Compound & Space group & Method & Remark & Energy relative to the C2221 phase [meV/atom] \\
\hline
SiO2 & P6222 & r²SCAN & - & 1.73 \\
cubic TiBaO$_3$ & - & SevenNet-l3i5+D3(BJ) (machine-learned potential) & - & -0.49 \\
tetragonal H$_2$O & P4$_2$nm, No. 102 & PBE+D4 & doubtful: it includes the strain energy of another functional's geometry & 8.44 \\